Calculated properties

gas-phase dissociative ionization e⁻ + AlMe2Cl → AlMe2⁺ + Cl + 2 e⁻ | ωB97M-V//ωB97X-D3(BJ) (remark: not checked against measurements) | 0 K thermochemical threshold energy: 11.36 eV
near-interfacial H_i defect in an a-Al$_2$O$_3$/a-InGaZn$_4$O$_7$ stack, amorphous Al$_2$O$_3$ layer, 1.5 Å away from interface 2, bonded to 1 oxygen when the charge is +1 and to 2 aluminum when it is -1 | hybrid DFT (HSE06) (remark: one site in one model; a metastable level; this method missed its lab check; includes rebonding) | configuration-coordinate difference ΔQ between the 0 and -1 charge states: 4.0 amu^½ Å
amorphous InGaZnO$_4$ with a low mass density of 5.53 g cm⁻³, O atom (bonded to 1 In, 1 Ga and 1 Zn; 2.64 Å from the defect) at an O vacancy (charge +2; the missing O was bonded to 2 In, 1 Ga and 1 Zn; nearest metals Ga at 2.0 Å, Zn at 2.0 Å, In at 2.2 Å, In at 2.7 Å and In at 2.8 Å) | DFT (r2SCAN) (remark: such values missed their lab check; a learned potential made the glass) | NQCC C_Q for ¹⁷O: 5.76 MHz | electric field gradient asymmetry parameter: 0.34
wurtzite AlN with Zn on 18.8% of the cation sites and compensating vacancies on 6.25% of the N sites, zero external stress, single Al$_{39}$Zn$_9$N$_{45}$ SQS cell, concerted ferroelectric switching via layered hexagonal geometry | HSE06 on r²SCAN+rVV10 geometries | calculated E$_g$ (at the transition state): 1.48 eV
the aqueous conversion of [Cr(H2O)6]²⁺ (octahedral, quintet) to [Cr(H2O)5]²⁺ (square pyramidal, quintet), balanced by liquid water | LC-ωPBE-D3(BJ)/SMD//B3LYP-D4 with no outer waters (remark: not checked against measurements) | ΔG⦵ at 25 °C: -1.3 kJ/mol
clean Si(100) (p(2×2), buckled dimers), one impact of a neutral 25 eV Ar atom, incident along the normal, on a line that passes 1.31 Å from Si 0.7 Å below the top and 0.90 Å from Si 1.4 Å below the top, slab at 0 K | DFT (r2SCAN) (remark: not checked against measurements; one trajectory, not a mean) | total-energy difference, final state (relaxed slab, departed species at rest) minus initial state (undisturbed slab, free projectile): 1.35 eV
monoclinic hafnium(IV) oxide in No. 14, $\mathrm{Ag_{Hf}}$, spin state with total moment 1 μB for defect charge +2 and 0 μB for defect charge +1, metastable form of the defect at charge +1 | HISS (remark: such values missed their lab check) | Franck–Condon shift d$_{FC}$ in charge state +2, from the geometry of charge state +1: 1.23 eV | S$_{HR}$ in charge state +2, from the geometry of charge state +1: 38 | accepting-mode phonon energy ħΩ for charge state +2, along the +2/+1 configuration coordinate: 28 meV | Franck–Condon shift d$_{FC}$ in charge state +1, from the geometry of charge state +2: 1.33 eV | S$_{HR}$ in charge state +1, from the geometry of charge state +2: 38 | accepting-mode phonon energy ħΩ for charge state +1, along the +2/+1 configuration coordinate: 30 meV
amorphous Si$_3$N$_4$ with surface densities of 4.3 NH$_2$ and 4.3 NH per nm², reaction N-H* + HfCp(OMe)3 → N-Hf(OMe)3* + CpH (HfCp(OMe)3 = (cyclopentadienyl)trimethoxohafnium), 1.16 nm² supercell | HSE06-D3(BJ)//r²SCAN+rVV10 (remark: r2SCAN+rVV10 missed its lab check on barriers; its edge-sharing tetrahedra may be unusually reactive; one patch of a glass that a learned potential made; the slab has a lower form) | barrier height measured from the adsorbed state: 1.25 eV | saddle-point energy relative to the isolated reactants: -0.11 eV
CoCl$_2$(10$\bar{1}$4), reaction Co(OCH3)* + Cl* + CH3OH(g) → Co(OCH3)2* + HCl(g) at a top Co atom (originally bonded to 5 Cl), 1.49 nm² surface cell | HSE06-D3(BJ)//r²SCAN+rVV10 (remark: not checked against measurements) | reaction energy for uptake of the ligand: 0.52 eV
the reaction PO* → O* + P* on Si-terminated CoSi2(111) | rev-vdW-DF2 | O-P bond length in the transition state (breaking bond): 2.39 Å | transition-state imaginary-mode wavenumber with immobile slab atoms, sign dropped: 114 1/cm | q$_{Bader}$(ads) at the TS: -1.55 e | zero-point vibrational energy correction to the forward reaction barrier: -0.02 eV
reaction Ti(HN(CH3)2)(N(CH3)2)2Cp(NH)* → Ti(N(CH3)2)2Cp(NH)* + HN(CH3)2* on N/Ti-terminated TiN(100) | rev-vdW-DF2 (remark: the barrier may be far too high, as the path may not begin at the reactant's lowest pose) | Ti-N bond length in the transition state (breaking bond): 2.50 Å | transition-state imaginary-mode wavenumber with immobile slab atoms, sign dropped: 76 1/cm | q$_{Bader}$(ads) at the TS: -0.69 e | zero-point vibrational energy correction to the forward reaction barrier: -0.03 eV
the gas-phase reaction MoOCl4 + NH3 → MoOCl3(NH2) + HCl | transition-state theory on ωB97M(2)//ωB97M-V (remark: not checked against measurements; the barrier from the reactants' complex may be much higher) | lg(k′/s⁻¹) at 200 °C and 100 Pa coreactant partial pressure, pseudo-first-order: -4.8 | lg(k′/s⁻¹) at 300 °C and 100 Pa coreactant partial pressure, pseudo-first-order: -3.6 | lg(k′/s⁻¹) at 400 °C and 100 Pa coreactant partial pressure, pseudo-first-order: -2.7
clean (110) surface of tungsten, tetraisopropoxohafnium adsorbed on a full inhibitor layer of aniline (bound by aniline → C6H6N* + ½ H2; 2.0 per nm²), supercell area 1.48 nm², p$_{gas}$ = 10 Pa | transition-state theory on r²SCAN+rVV10 (remark: not checked against measurements; with estimated vibrations) | log10(equilibrium coverage) of the molecularly adsorbed species at 250 °C, as a fraction of sites and with reactions neglected: 0.0
ion-pair production in the gas phase (e + AlF(NH$_2$) → AlF⁺ + NH$_2$⁻ + e) | ωB97M-V//ωB97X-D3(BJ) (remark: not checked against measurements) | 0 K thermochemical threshold energy: 11.24 eV
clean (0001) surface of ruthenium, reaction RuO4 → RuO3* + O* at a full inhibitor layer of 3-hexyne (bound by hexyne → C6H9* + ½ H2; 3.2 per nm²), 1.57 nm² supercell | optB88-vdW//r²SCAN+rVV10 (remark: not checked against measurements; from a constrained structure, not a true saddle; its electronic state is in doubt; the top may be a constrained point on the way into the layer) | saddle-point energy relative to the isolated reactants: -0.83 eV | shift of the transition-state energy by the inhibitor, inhibited less uninhibited surface, each at its best site: 3.73 eV
HfO$_2$:Ba (Pca2₁, 9.38% cation-site substitution, 4.69% of O sites vacant for charge balance), at zero stress, single quasirandom Hf$_{29}$Ba$_3$O$_{61}$ supercell without domain walls, tensor axes: 1 long axis, 3 along P (P = 0 in fluorite) | DFT (LDA) (remark: not checked against measurements; a more distorted form of the stress-free polar phase is lower) | stress-form piezoelectric constant (e33): -1.65 C/m² | stress-form piezoelectric constant (e31): -1.27 C/m² | stress-form piezoelectric constant (e32): -1.62 C/m² | stress-form piezoelectric constant (e15): -0.13 C/m² | stress-form piezoelectric constant (e24): 0.41 C/m²
[TiCl$_2$(H$_2$O)$_4$]+ in water, octahedrally coordinated, doublet spin state | ωB97M-V/SMD//B3LYP-D4 with 12 explicit outer waters | sum of IAO charges on the outer-shell water molecules: 0.55 e
wurtzite BeO in P63mc, Ni on Be's site | r²SCAN with HSE06 band edges (remark: this method missed its lab check) | lowest stable charge state: -2 e
tetragonal (P42/nmc) HfO2 with Cd on 6.25% of the cation sites and compensating vacancies on 3.12% of the O sites, stress-free, one quasi-random Hf30Cd2O62 cell | hybrid DFT (HSE06) (remark: not checked against measurements; the tetragonal cell is distorted, and is tetragonal only on average) | average high-frequency dielectric constant ε$_∞$: 4.38
clean Cu$_2$O(111) surface, ordered monolayer of the alcohol C4H10O (R-OH → RO* + H*, R = butyl, H* on a surface anion), grafting density 4.84 molecules/nm², 3 per simulation cell | rev-vdW-DF2 (remark: this kind of calculation missed its lab check; such tilts were far too large; a non-stoichiometric surface may be more stable; not every molecule is bonded to the surface; protons moved, so the layer isn't quite the equation's product; includes a rearrangement of the surface) | average tail tilt angle from the surface normal: 34.3 deg
GaAs in F-43m, Cr on Ga's site at the As core of the 90° Shockley partial, Burgers vector 1/6⟨112⟩, line along ⟨110⟩, glide plane (111), core structure: glide set, with the double-period reconstruction, one defect per 16.0 Å of line | DFT (r2SCAN) | d$_{NN}$(Cr) at the dislocation core, q = -1: 2.44 Å | Löwdin charge on Cr at the dislocation core in charge state -1: 0.82 e | Hirshfeld magnetic moment of Cr at the dislocation core in charge state -1: 3.65 μB | distance r from the core center, most stable site, charge state -1: 0.7 Å | excess Voronoi volume of its most stable site in the clean dislocation core, for charge state -1: 3.0 %
cubic Rh (elemental rhodium) in No. 225, Si solute substituting for Rh at the 60° dislocation with Burgers vector 1/2⟨110⟩, Burgers vector b = 1/2⟨110⟩, ξ = ⟨110⟩, glide on (111), linear defect density of 1 per 8.0 Å | RPBE on PBEsol geometries (remark: the same calculation in r2SCAN missed its lab check in other metals) | defect–dislocation interaction energy, with attraction counted as positive: 0.56 eV
gaseous FeF2(CO)3⁺, sextet, cation of: tricarbonyldifluoroiron | ωB97X-D3(BJ) (remark: a ground state's spin is unsure) | net Hirshfeld charge on the Fe atom: 0.65 e | Hirshfeld partial charge on each fluorine atom: -0.21 e | lowest carbonyl ligand Hirshfeld charge q(CO): 0.25 e | most positive Hirshfeld charge on a single CO ligand: 0.28 e | Fe Hirshfeld spin population: 4.14 | Hirshfeld N$_α$ − N$_β$ for each F atom: 0.32
monoclinic (P21/c) HfO2 with Lu on 6.25% of the cation sites and compensating vacancies on 1.56% of the O sites, stress-free, one quasi-random Hf30Lu2O63 cell | DFT-PBEsol (remark: not checked against measurements) | average high-frequency dielectric constant ε$_∞$: 4.89